Simulation summary

1. Co3Fe (#139), neutral V_Fe, supercell of 32 atoms: BEEF-vdW electronic density of states near the Fermi level (within about 0.4 eV) 1.089 states/eV per atom, spin polarization near the Fermi level -61.56 %, total spin moment ms of the cell 56.73 μ_B, highest spin moment of any atom 2.576 μ_B
2. rutile titanium dioxide(001), thickness t = 7.4 Å: r²SCAN+rVV10 computed bandgap 1.89 eV; vs experiment: bulk TiO2 (rutile, P42/mnm): band gap = 3.0 eV (direct)
3. CaF2 (calcium fluoride) (#225), Co_Ca, site fraction 1/8: DFT (PBEsol) length of lattice vector a 5.362 Å, ⟨dNN⟩ (dopant site, 8-fold coordination) 2.230 Å, ΔV_atom/V_atom -3.188 %
4. PdPtFeV(100) (#119), thickness t = 3.8 Å: DFT (r2SCAN) net magnetization 1.49 μB/atom